We ran r2SCAN+rVV10 on P-3m1 Cs2PtC2(11-20) on P63mc BeO(0001)A and found that its work of separation is 0.778 J m-2, its shortest distance across the interface is 2.44 angstrom and its interface dipole barrier is -0.555 eV. When RuB₂ (001) on top of Cu₃AsS₄ (010) is calculated with r2SCAN+rVV10 with HSE06 band edges (remark: this method failed a lab check: a barrier's change between two metals on one substrate), the electron barrier height is 0.499 eV and the hole barrier height is 0.470 eV. When SrSb₂O₆ (101̄1) on top of rhombohedral Al₂O₃ (011̄2) is calculated with r2SCAN+rVV10 with HSE06 band edges, the valence-band offset (SrSb₂O₆ minus Al₂O₃) is -0.292 eV and the conduction-band offset (SrSb₂O₆ minus Al₂O₃) is -3.63 eV. We ran r2SCAN+rVV10 with HSE06 band edges on CaWO₄ (001) on top of Sb₂Te₃ (0001) and found that its valence-band offset (CaWO₄ minus Sb₂Te₃) is -3.59 eV and its conduction-band offset (CaWO₄ minus Sb₂Te₃) is 1.78 eV. We ran r²SCAN on Ta₂Ni₉Cu (P4/mmm) and found that its average volume per atom is 11.6 Å^3/atom. When Cu (110)/c-BN (110) is calculated with r2SCAN+rVV10 (remark: this method failed a lab check: work of separation), the work of separation is 1.70 J m-2. We ran r2SCAN+rVV10 on ZrGe₂ (021)/GeSb₂Te₄ (0001) (remark: this method failed a lab check: work of separation) and found that its work of separation is 0.444 J m-2. We ran G0W0@r2SCAN (with r2SCAN's spin-orbit coupling added) on BaBi2O4 (C2/m) and found that its computed lowest direct G₀W₀ quasiparticle gap including SOC is 4.40 eV and its computed G₀W₀+SOC gap difference Eg(direct) − Eg(fundamental) is 0.08 eV.